Formula & Space group & System & Functional & Remark & Result \\
\hline
Mo$_{2}$NbNi & Fm$\bar{3}$m, no. 225 & constrained to the TiNbMo$_{2}$ lattice & PBE & - & N(E$_{F}$) 1.773 states/eV per atom; G$_{VRH}$ 30.91 GPa; E$_{Hill}$ 86.83 GPa; elastic modulus C$_{11}$ 166.2 GPa; elastic modulus C$_{12}$ 144.7 GPa; elastic modulus C$_{44}$ 60.51 GPa \\
ZrCo$_{2}$Si$_{2}$ & I4/mmm, no. 139 & (001) plane strained biaxially by +3%, remaining dimensions unchanged & PBEsol & - & N(E$_{F}$) 0.695 states/eV per atom; energy relative to the unstrained structure 31.64 meV per atom; average in-plane stress (σ$_{xx}$ + σ$_{yy}$)/2 (tensile > 0) 11.70 GPa \\
rock-salt cadmium telluride & - & (001) plane strained biaxially by +1%, remaining dimensions unchanged & LDA & doubtful & N(E$_{F}$) 0.522 states/eV per atom \\
Au$_{2}$ZnSnTe$_{4}$ & I-42m & +2.25% [110]/[001] shear strain & PBEsol+D3 & - & N(E$_{F}$) 0.214 states/eV per atom \\